| Compound | System | Theory | Remark | ⁷¹Ga C_Q [MHz] |
|---|---|---|---|---|
| a-InGaZnO4 cooled at a rate of 3 × 10¹² K/s | Ga atom (bonded to 4 O at 1.81 to 1.88 Å) (the lower in coupling of 2 such), undefected host, quenched structure no. 5 | HSE06 on r2SCAN geometries | such values missed their lab check; a learned potential made the glass | -18.1 |
| Ga2O3 with an amorphous structure | Ga atom (bonded to 6 O at 1.89 to 2.23 Å), undefected host, quenched structure no. 2 | r2SCAN with semicore states | such values missed their lab check; a learned potential made the glass | 18.3 |